First-principles data

crystal & space group & case & theory & total spin moment per cell [μB] & max. atomic spin moment ms [μB] \\
\hline
K3H2GeNO3 & P-1 & Sb substituting for Ge, 1 in 4 & mBEEF & 1 & 0.252 \\